Task: estimate the r²SCAN result for the (101) surface of OsRb2O4 [I-42m] (5.1 Å film).
Answer: electron affinity (EA) 2.14 eV

Q: What does AM05 give for Zn [R-3m]?
A: The mean density of states in a window of roughly ±0.4 eV centred on E_F is 0.263 states/eV per atom.

Task: estimate the GGA-PBEsol result for the (010) surface of Cs2AgVS4 [Fddd] (13.9 Å film).
Answer: electron affinity (EA) 3.50 eV

Task: estimate the r²SCAN result for Bi2SrLi4 [R-3m].
Answer: harmonic average of the effective mass of holes over crystal directions 0.222 m_e